Simulation summary

Q: What does r2SCAN+rVV10 give for the band of the Zr-O stretch of OH bonded to Zr (the higher in wavenumber of 2 such; one mode per cell) at the reacting site before the step Zr-O-H* + Hf(NMe2)4 → Zr-O-Hf(NMe2)3* + HNMe2 (earlier: ZrCl4 binds at O-H and loses Cl as HCl, then H2O replaces the grafted group's Cl with OH, releasing HCl (three times)) on hydroxylated α-cristobalite SiO₂(101) (single silanols, 4.9 OH/nm²) (1.6 nm² cell) (remark: not checked against measurements; less sure, as it couples to atoms that were held)?
A: The infrared intensity (per cell, field normal to the surface) is 120 km/mol.

Task: estimate the rev-vdW-DF2 result for the band of the Hf-O stretch of O bonded to Hf and Mo (mixed with the antisymmetric Hf-N stretch of NH bonded to two Hf and Mo; the higher in wavenumber of 2 such; one mode per cell) at the reacting site after the step N-H* + MoO2Cl2 → N-MoO2Cl* + HCl on aminated m-HfO₂(001) carrying 3.8 μ2-NH₂ and 3.8 μ2-OH per nm² (1.1 nm² cell) (remark: such values missed their lab check in r2SCAN+rVV10; the product may have lower forms; less sure, as it couples to atoms that were held).
Answer: harmonic wavenumber 443 cm-1